tetragonal Sr2AlBiO6 (space group I4/m, no. 87) was studied in LDA+U (remark: doubtful), where its harmonic mean of the directional hole effective masses equals 1.736 m₀. Within PBEsol+SOC, FePb2 (space group I4/mcm) is found to have a net spin moment of 0.8 Bohr magnetons per atom. Within PET-MAD-S 1.6 (machine-learned potential), Rb2CdHgSb2 (space group P-6m2) (remark: without LO-TO splitting) is found to have a highest Γ-point phonon frequency of 161 cm⁻¹. Within HSE06 hybrid DFT, delafossite CuInO2 is found to have a calculated Eg^dir of 2.617 eV. Within r2SCAN meta-GGA, trigonal As2GaN3 (space group P3m1, no. 156) (remark: without LO-TO splitting) is found to have a highest Γ-point phonon frequency of 836 cm⁻¹. WRu2 (space group P-1) was studied in MACE-MPA-0 (machine-learned potential) (remark: doubtful), where its incompressibility equals 333 GPa. Within MACE-MPA-0+D3(BJ) (machine-learned potential), tetragonal BaMgO2 (space group P4/nmm, no. 129) is found to have a minimum optical phonon frequency ω_min at the Γ point (imaginary modes negative) of 79.32 cm⁻¹. Within DFT (PBEsol), SrIr2O6 (space group P-31m) (+1.8% shear strain between [11-20] and [1-100]) is found to have an electronic density of states near the Fermi level (within about 0.2 eV) of 0.902 states/eV per atom, a degree of spin polarisation around EF of 0.76 %, a highest spin moment of any atom of 0.067 Bohr magnetons, an energy relative to the unstrained structure of 0.492 meV/atom and a τ_shear of 0.640 GPa. Within DFT (PBEsol), orthorhombic Li3Cl2At (space group Imm2, no. 44) is found to have a static k value of 6. Within rev-vdW-DF2+SOC, Heusler MnCo2Ge (under uniaxial strain of +1.6% in the [111] direction) is found to have an electronic density of states near the Fermi level (within about 0.2 eV) of 0.314 states/eV per atom, a highest spin moment of any atom of 3.010 Bohr magnetons and a largest single-atom μ_orb (magnitude) of 0.029 Bohr magnetons. Measurements on unstrained MnCo2Ge (L21, Fm-3m) find an ordered moment of 3.6 μB (for Mn). orthorhombic WMoIrNi (space group Pmmm, no. 47) was studied in r2SCAN+rVV10, where its V/N equals 14 Å³/atom. rhombohedral HfZrGe2 (space group R-3m, no. 166) (in the HfTiGe2 lattice) was studied in r2SCAN meta-GGA, where its ⟨dNN⟩ equals 2.644 Å and its average of the 6 shortest interatomic distances from the Zr site equals 2.658 Å. tetragonal Y2SbO2 (space group I4/mmm, no. 139) was studied in HSE06 hybrid DFT, where its ΔHf equals -2.9 eV/atom. Within DFT (PBEsol), monoclinic Y2Cu2Te3S (space group Cm, no. 8) (remark: doubtful: the gap is so narrow that the bands may be inverted) is found to have a harmonic mean of the directional hole effective masses of 0.192 m₀. Within HSE12, cubic MgHg3S4 (space group P-43m, no. 215) is found to have an electron band mass of 0.14 m₀. tetragonal Hg5SSe4 (space group I4/mmm, no. 139) was studied in HSE06 hybrid DFT, where its minimum optical phonon frequency ω_min at the Γ point (imaginary modes negative) equals 21.96 cm⁻¹.